Computed values

| Formula | Symmetry | Case | Method | Remark | Result | measured |
|---|---|---|---|---|---|---|
| FeMoSi2 | P21 | - | MACE-MPA-0 (machine-learned potential) | - | volume 13.0 Å³ per atom | - |
| AlB2-type HfB₂ | P6/mmm | at 4 GPa | PBE+SOC | - | theoretical band gap 0.00 eV | HfB2 (P6/mmm) at ambient pressure: band gap = 0 eV (a metal, no gap) |
| Fe | I4/mmm | -1.5% biaxial strain in the (001) plane | PBE | - | strain normal to the (001) plane 1.200 % | - |
| CuInSn2O6 | Amm2 | - | LDA | - | volume 13.1 Å³ per atom | - |
| PdNiSi | P63/mmc | - | revPBE | - | formation energy -0.46 eV per atom | - |
| RuNiAl₂ | Pmn2₁ | - | r2SCAN+rVV10 | doubtful: it includes the strain energy of another functional's geometry | formation energy -0.29 eV per atom | - |
| Ga₂AlAs₃ | P3m1 | - | PET-OMat-S (machine-learned potential) | - | elastic constant C44 35.06 GPa; Poisson's ratio (Hill average) 0.237; Vickers hardness (empirical estimate) 5.952 GPa; longitudinal speed of sound in a polycrystal 5.006 km/s; transverse speed of sound in a polycrystal 2.939 km/s; elastic Debye temperature 337.6 K | - |
| AuNi₉In₂ | Cmmm | at 6 GPa | LDA | - | magnetic moment 0.17 μB per atom | - |